Computed values

hydroxylated (0001) surface of hexagonal La2O3 with 10.0 OH groups per nm², surface O atom (bonded to 4 La; 3.1 Å below the adsorbate-free surface's top heavy atom) beside intact adsorbed HCOOH, surface concentration Γ = 0.83 nm⁻² / r2SCAN on r2SCAN+rVV10 geometries (remark: one of several forms of this termination; the surface is metastable, as it has a lower form; at best metastable, as a reacted form is lower; a bond of the surface opens) / Q_Bader of O (ground state): -1.40 e
monoclinic HfO2 (P21/c), Ba on Hf's site next to interstitial F, charge -3, on the O site with 3 Hf at 2.04 to 2.14 Å / r2SCAN / Bader charge on a single O atom at 3.7 Å from the defect centre: -1.33 e / mean Bader charge on 2 O atoms at 4.0 Å from the defect centre: -1.35 e
hydroxylated monoclinic ZrO2(-111) surface (4.5 bridging OH/nm²), surface O atom (bonded to H and Zr, and to Hf of the adsorbate; 0.9 Å above the adsorbate-free surface's top heavy atom) beside intact adsorbed Hf(OMe)4, surface concentration Γ = 0.75 nm⁻² / r2SCAN on r2SCAN+rVV10 geometries (remark: a bond of the surface opens) / Q_Bader of O (ground state): -1.33 e / QTAIM charge of O in the presence of the core hole, including the hole's charge: -0.82 e
α-cristobalite SiO2(101) with 4.9 OCH3 per nm², O atom (in CO; bonded to C) of reacted CO (turned into C2H3O (with CH3 from the slab, on O)), coverage 0.61 per nm² / r2SCAN on r2SCAN+rVV10 geometries (remark: other products may be lower) / Q_Bader of O (ground state): -1.18 e / QTAIM charge of O in the presence of the core hole, including the hole's charge: -0.66 e / ΔN_Bader of the adsorbate (core-hole state minus ground state, overestimates charge transfer): 0.56